Computed values

crystal, space group, functional, result
RbCdBr3, I4/mcm, r²SCAN+rVV10, energy above competing phases 32 meV/atom
tetragonal Mg₂Pt₄Si, P4/mmm, r²SCAN, energy above competing phases 47 meV/atom; states at Fermi level 0.25 per eV per atom
orthorhombic SiNCl, Pca2₁, r²SCAN+D4, energy above competing phases -10 meV/atom
orthorhombic Li₃NiNCl, Pmm2, r²SCAN, energy above competing phases 33 meV/atom